ZrYPSe (R3m, rhombohedral), (11-20) face, 7.5 Å film; PET-OMat-S (machine-learned potential); γ_surf: 1.19 J/m2
Ba3Al2Ge2 (Immm); BEEF-vdW; density of states within about 0.2 eV of the Fermi energy: 0.440 states/eV per atom
LiSbO3 (R-3c), (11-20) surface, 10.4 Å film; LDA; electron affinity (EA): 6.42 eV
Sc4Pt2AuAg (R-3m); MACE-MPA-0 (machine-learned potential); lowest optical-branch frequency at the BZ center (negative for an imaginary mode): 33.76 cm^-1
Al₃Cu₂Ba (Cmcm, orthorhombic), neutral Ba vacancy, 24-atom cell; r2SCAN; average outward displacement of the defect's nearest neighbors: -0.033 Å; largest atomic shift in the host crystal: 0.198 Å
Co2PdNi6 (C2/m), (001) surface, 7.1 Å film; r2SCAN+SOC; total magnetic moment per atom: 0.99 μB/atom
Tl₂SeCl₂Br₄ (I4/m, tetragonal), (101) face, 17.4 Å film; HSE06; computed smallest valence-to-conduction band gap at the same k-point: 2.674 eV
MgHfPd2 (Fm-3m), Ti substituting for Hf, 1 in 8; HSE06; substitution energy: 0.46 eV
Ag₄HfMg₅ (P4/mmm, tetragonal); MS-PBEl (remark: doubtful: it includes the strain energy of another functional's geometry); ΔHf: -0.19 eV atom⁻¹
HfTa3C2As2 (P3m1), neutral C vacancy (next to 6 Ta), 32-atom cell; rev-vdW-DF2; density of states within about 0.4 eV of the Fermi energy: 0.327 states/eV per atom
MoTa₆, (10-11) film, about 8 Å thick ({653} on the underlying cubic axes), with Hf for the outermost Ta; PBEsol; computed bandgap energy: 0.00 eV
BaO₂ (Cmce, orthorhombic), F-on-O substitution (site 1 of 2), 1 in 16; PBEsol; computed max. energy gap near EF: 3.024 eV; computed energy gap between occupied and unoccupied states: 0.000 eV
Ir₃RuS₈ (R-3, rhombohedral); revTPSS (remark: doubtful: it includes the strain energy of another functional's geometry); mixing energy relative to IrS₂ and RuS₂ in the Pa-3 structure: 9.370 meV per atom
CoMoP (Pnma, orthorhombic), (100) face, 5.7 Å film; r2SCAN; density of states within about 0.2 eV of the Fermi energy: 0.907 states/eV per atom
Al₅Ru₆Ti (Cmmm, orthorhombic); optPBE-vdW (remark: doubtful: it includes the strain energy of another functional's geometry); ΔHf: -0.69 eV atom⁻¹
Ir2Co2PbGeO12 (P31m); MACE-MPA-0 (machine-learned potential); vt (polycrystal): 2.039 km/s; Debye temperature from elastic constants: 303.9 K